Computed values

monoclinic BaCO3 [C2/c]; r²SCAN + SOC; hole-band spin splitting: 0.00 meV; linear-in-k valence-band spin-splitting parameter: 0.00 eV Å; spin-splitting energy ΔE (CB): 0.00 meV; spin-splitting parameter α of the conduction band: 0.00 eV Å
tetragonal NH4AlBr4 [I4_1/a]; r²SCAN + SOC; hole-band spin splitting: 0.00 meV; linear-in-k valence-band spin-splitting parameter: 0.00 eV Å; spin-splitting energy ΔE (CB): 0.00 meV; spin-splitting parameter α of the conduction band: 0.00 eV Å
monoclinic AgAsO4 [C2/c]; r²SCAN + SOC; hole-band spin splitting: 0.00 meV; linear-in-k valence-band spin-splitting parameter: 0.00 eV Å; spin-splitting energy ΔE (CB): 0.00 meV; spin-splitting parameter α of the conduction band: 0.00 eV Å
orthorhombic BaHgSnS4 [Pnn2]; r²SCAN + SOC; hole-band spin splitting: 0.00 meV; spin-splitting energy ΔE (CB): 0.00 meV
TlPbI2Br [Cmcm]; r²SCAN + SOC; hole-band spin splitting: 0.00 meV; linear-in-k valence-band spin-splitting parameter: 0.00 eV Å; spin-splitting energy ΔE (CB): 0.00 meV; spin-splitting parameter α of the conduction band: 0.00 eV Å
AgTiVO5 [C2/c]; r²SCAN + SOC; hole-band spin splitting: 0.00 meV; linear-in-k valence-band spin-splitting parameter: 0.00 eV Å; spin-splitting energy ΔE (CB): 0.00 meV; spin-splitting parameter α of the conduction band: 0.00 eV Å
Cs5TlF6 [C2/m]; r²SCAN + SOC; hole-band spin splitting: 0.00 meV; linear-in-k valence-band spin-splitting parameter: 0.00 eV Å; spin-splitting energy ΔE (CB): 0.00 meV; spin-splitting parameter α of the conduction band: 0.00 eV Å
AlPSe4 [P222]; r²SCAN + SOC; hole-band spin splitting: 0.00 meV; spin-splitting energy ΔE (CB): 8 meV
BaNb3O7N [Cm]; r²SCAN + SOC; hole-band spin splitting: 9 meV; linear-in-k valence-band spin-splitting parameter: 0.10 eV Å; spin-splitting energy ΔE (CB): 0.00 meV
rhombohedral KSeH [R3m]; r²SCAN + SOC; hole-band spin splitting: 0.00 meV; spin-splitting energy ΔE (CB): 0.00 meV; spin-splitting parameter α of the conduction band: 0.13 eV Å
Sr3Al2P4 [C2/c]; r²SCAN + SOC; hole-band spin splitting: 0.00 meV; linear-in-k valence-band spin-splitting parameter: 0.00 eV Å; spin-splitting energy ΔE (CB): 0.00 meV; spin-splitting parameter α of the conduction band: 0.00 eV Å
orthorhombic MgPa2O6 [Pnnm]; r²SCAN + SOC; hole-band spin splitting: 0.00 meV; linear-in-k valence-band spin-splitting parameter: 0.00 eV Å; spin-splitting energy ΔE (CB): 0.00 meV; spin-splitting parameter α of the conduction band: 0.00 eV Å